First-principles data

At the r2SCAN+rVV10 level, the reaction BH2* → BH* + H* (decomposition of an adsorbed fragment; the group's H moves to a surface C atom that is two bonds from its site) at two neighbouring top atoms (C-BH2 and bare C) on diamond(111) otherwise covered with H (slab area 0.88 nm² per cell) (remark: this method missed its lab check on barriers) shows an activation barrier of 0.95 eV and a reverse barrier of 0.83 eV.
At the DD-PBE0 on HSE06 geometries level, a V(N)-Sc(Ga) pair in wurtzite gallium mononitride in No. 186 (charge +2, spin 1/2, about Cs symmetry, nucleus: Ga with 3 N at 1.88 to 1.90 Å, 3.34 Å from the atom with the most spin, mean of 2 alike) (remark: the isotropic part lacks core polarization) shows an isotropic ⁶⁹Ga hyperfine coupling a of 21.5 MHz and an axial ⁶⁹Ga hyperfine coupling b (A∥ = a + 2b) of 27.6 MHz.
At the rev-vdW-DF2 with HSE06 band edges level, the Ru(In) defect in ordered In0.5Al0.5P in No. 115 (Δμ_i = 0 for all elements, relative to the elemental phases) (remark: not checked against measurements) shows a formation energy with Fermi level in mid gap of 1.75 eV and a most stable charge with Fermi level in mid gap of 0.00 e.
According to r2SCAN, cerium-doped ZrO2 in the polar Pca2_1 phase, Ce on 6.25% of cation sites ((111)-oriented film at +1% epitaxial strain, biaxial, one Zr30Ce2O64 special quasirandom structure, uniform switching through the t-phase) (remark: not checked against measurements) has a switching barrier of 27.7 meV per formula unit, an energy of the reversed state relative to the start, with the dopants left in place of 0.2 meV per formula unit and a spontaneous polarization (half the charge switched along c) of 46.0 μC/cm².
At the one-shot HSE06 on r2SCAN+rVV10 orbitals and geometries level, a free-standing (001) film of 6 cation layers cut from antipolar orthorhombic (Pbca) HfO2 (indexed on a 10.0 × 5.2 × 5.0 Å cell, bare, doped with 2 Gd for Hf and 1 O vacancy per 52 Å² cell, dopants in the second cation layer) (remark: not checked against measurements; includes a move of the O vacancy to the surface; the k-mesh can miss a band edge; 4f levels left out) shows an ionisation energy (face near the dopants) of 7.81 eV, an ionisation energy (far face) of 7.80 eV, an electron affinity (face near the dopants) of 3.06 eV, an electron affinity (far face) of 3.05 eV and a computed band gap (counting any surface states) of 4.75 eV.
According to r2SCAN, a Zn atom (bonded to 5 O; 3.82 Å from the defect) at interstitial H (charge -1; as a hydroxyl; nearest metals In at 2.4 Å, In at 2.5 Å, In at 2.6 Å, Zn at 2.6 Å and In at 2.9 Å) in amorphous In-Zn oxide (In:Zn = 2:1) (remark: such values missed their lab check; a learned potential made the glass; the structure isn't a minimum in HSE06; it may ionize in a larger cell; metals trap two of the electrons, and in HSE06 such forms are almost never as stable as charge +1; includes a lasting rearrangement of the glass) has a quadrupole coupling C_Q of ⁶⁷Zn of 27.2 MHz and a field-gradient asymmetry η of 0.34.
According to ωB97M(2) with measured sublimation enthalpies, the reaction Ni(acac)2(g) + CH3CH(CH3)OH(g) → Ni(s) + 2 Hacac(g) + CH3C(CH3)O(g) (Hacac: acetylacetone (enol), acac: acetylacetonate) (remark: the same calculation in ωB97M-V missed its lab check) has a reaction enthalpy at 298 K of 0.70 eV.
At the PBE0-D3(BJ)/SMD//B3LYP-D4 level, the aqueous cleavage of the Hf-O bond of Hf(OSiH3)2(OH)-OSiH3 (a cluster model of a silicate of Hf) by HCl (3 further explicit waters, etchant at 1 mol/L, its parts already together, a path on which the metal first binds the new group) (remark: this method missed its lab check; includes the metal's uptake of water; the metal may hold too few waters; forms with a further bridge, which can be much lower, were left out) shows a Gibbs energy of the reactant complex relative to the separated reactants (25 °C) of -69.9 kJ/mol, a Gibbs energy of the first transition state relative to the separated reactants (Hf-Cl forms, 25 °C) of -18.5 kJ/mol, a Gibbs energy of the first intermediate relative to the separated reactants (with the bond whole and a new group other than water on the metal, 25 °C) of -66.8 kJ/mol, a Gibbs energy of the second transition state relative to the separated reactants (2 H transfers, 25 °C) of -28.6 kJ/mol, a Gibbs energy of the second intermediate relative to the separated reactants (with the bond whole and a new group other than water on the metal, 25 °C) of -31.1 kJ/mol and a Gibbs energy of the third transition state relative to the separated reactants (Hf-O breaks, 25 °C) of 4.5 kJ/mol.